Computed values

interstitial H near the Al2O3/In0.5Ga0.5As(110) interface, 0.3 Å into the amorphous Al2O3 from interface 2, the lower (110) face of In0.5Ga0.5As against Al2O3, bonded to 1 As at charge +1, bonded to 1 As at charge -1
functional: hybrid DFT (HSE06)
remark: one site in one model; one charge is only metastable; this method missed its lab check; includes rebonding
vertical transition level relative to the valence band maximum of In0.5Ga0.5As, q = 0 → +1: 0.32 eV
relaxation energy after the vertical transition from charge 0 to +1: 0.31 eV
ΔQ (+1/0): 13.0 amu^½ Å